Calculated properties

compound, case, functional, remark, "log10 of the net rate per site in s⁻¹ at 150 °C, ignoring competing reactions", "log10 of the net rate per site in s⁻¹ at 250 °C, ignoring competing reactions", "log10 of the net rate per site in s⁻¹ at 350 °C, ignoring competing reactions", "log10 of the net rate per site in s⁻¹ at 450 °C, ignoring competing reactions"
methyl-functionalized amorphous SiO2 (model of SiOCH) with 2.8 Si-CH3/nm² and 1.4 OH/nm², "reaction O-H* + SiH(NMe2)3 → O-Si(NMe2)3* + H2 (SiH(NMe2)3 = tris(dimethylamino)silane), 1.45 nm² cell, gas at 10 Pa", transition-state theory on optB88-vdW//r2SCAN+rVV10, r2SCAN+rVV10 missed its lab check on sticking probabilities; one patch of a glass that a learned potential made; the slab may have a lower form; with estimated vibrations, -11.9, -10.3, -9.1, -8.3